DFT results

Formula; System; Theory; Remark; Result
ligand dissociation step (cyclo[C(CH2)CHCHCHCH])Rh(CHD)(ad) → cyclo[C(CH2)CHCHCHCH](ad) + Rh(CHD)(ad) on the (211) facet of Rh; chd: 1,3-cyclohexadiene; r2SCAN+rVV10//rev-vdW-DF2; "this method puts whole depositions too far uphill; a bond is so stretched that an adsorbate may be little more than its pieces; the slab's lower magnetic state isn't used"; reaction energy with each species adsorbed separately -0.71 eV
the reaction CCHCH2CHCCH2CH2CHO* + O* → CCHCH2CHCCH2CH2CO* + OH* on Ir(111); -; optB88-vdW//rev-vdW-DF2; not checked against measurements; reaction energy with each species adsorbed separately -0.52 eV
Mo(110) (clean surface); "reaction SiH2(NEt2)2 → C8H21N2Si* + H* (by C-H scission; SiH2(NEt2)2 = bis(diethylamino)silane), 1.12 nm² periodic slab model"; rev-vdW-DF2//r2SCAN+rVV10; not checked against measurements; energy of the adsorbed products relative to the separated reactants -3.69 eV
SiHF3(ads) → SiHF2(ads) + F(ads) on NiSi(010) (Ni/Si termination, b < a < c); -; RPBE//rev-vdW-DF2; not checked against measurements; reaction energy with each species adsorbed separately -0.54 eV
β-Si3N4(0001) with 6.0 OH and 6.0 NH per nm²; reaction N-H* + butanal → N-(butanal·H)*, 1.50 nm² cell; optB88-vdW//r2SCAN+rVV10; "not checked against measurements; the slab has a lower form"; ΔE_rxn (separated reactants → adsorbed products, surface annealed) 0.84 eV
am-HfO2 with 6.7 F per nm² of surface; ligand transfer F* + In(CH3)3 → CH3* + InF(CH3)2, which hands CH3 to a top Hf atom (originally bonded to 5 F and 1 O), in-plane supercell area: 1.19 nm2; ωB97M-V//r2SCAN+rVV10; "not checked against measurements; one patch of a glass that a learned potential made; the ligand ends on another atom; the surface is metastable, as it has a lower form"; "net reaction energy including product desorption, relative to the separated reactants 1.31 eV; E_des(product) 1.82 eV"
the reaction Al(CH3CH(CH2)CH3)Cl2* → AlCl2* + CH3CH(CH2)CH3* on Al/Ni-terminated NiAl(110); -; RPBE//rev-vdW-DF2; this method puts whole depositions too far uphill; reaction energy with each species adsorbed separately 0.45 eV
SiClOC(CH3)(CHC(CH3)(O))* → SiOC(CH3)(CHC(CH3)(O))* + Cl* on the Si-terminated PtSi(011) surface (b < a < c); -; r2SCAN+rVV10//rev-vdW-DF2; not checked against measurements; reaction energy with each species adsorbed separately 0.08 eV